Simulation summary

- Ca2ZnGa7 (space group P-4m2), neutral Ca vacancy, 30-atom cell: HISS density of states N(E) averaged over approximately EF ± 0.4 eV 0.214 states/eV per atom
- B2 cobalt aluminide (space group No. 221): MS-PBEl density of states N(E) averaged over approximately EF ± 0.4 eV 0.440 states/eV per atom
- Sc2Zr2Ag (space group No. 139), neutral vacancy on the Zr sublattice (VZr), simulation box of 25 atoms: r2SCAN+D3(BJ)-ATM density of states N(E) averaged over approximately EF ± 0.4 eV 1.140 states/eV per atom
- HfWSi (space group No. 62): vdW-DF3-opt1 density of states N(E) averaged over approximately EF ± 0.4 eV 0.404 states/eV per atom